Simulation summary

When the band of the Si-H stretch of SiH bonded to three Si (3 modes per cell) at the reacting site after the step N-H* + HfCl4 → N-HfCl3* + HCl on NH$_{2}$/H-terminated Si(100)-(2×1) (one of each per dimer, all NH$_{2}$ on the same side of the dimer row) (computational cell 1.2 nm² in area) is calculated with r2SCAN+rVV10 (remark: the product may have lower forms), the intensity-weighted band centre (harmonic) is 2174 cm⁻¹, the Morse-corrected vibrational frequency is 2095 cm⁻¹ and the harmonic band position after H → D exchange is 1563 cm⁻¹.
When the band of the bend of OH bonded to Si (2 modes per cell) at the reacting site after the step O-H* + Si(nPr)(OMe)3 → O-Si(nPr)(OMe)2* + MeOH on amorphous SiO$_{2}$ with 4.1 OH/nm² (computational cell 1.5 nm² in area) is calculated with rev-vdW-DF2 (remark: such values missed their lab check in r2SCAN+rVV10; one small patch, and a learned potential made the glass; the product may have lower forms), the intensity-weighted band centre (harmonic) is 1031 cm⁻¹.